Computed values

Experiment gives Si (Fd-3m) a band gap of 1.1 eV (bulk). rVV10 predicts that diamond cubic silicon has a computed band gap of 0.69 eV. Measurements on unstrained CdSe (zincblende, F-43m) find a band gap of 1.7 eV (300 K). DFT (PBEsol) predicts that zinc-blende cadmium selenide (space group F-43m) ((001) in-plane biaxial strain of -1%) has a computed band gap of 0.43 eV.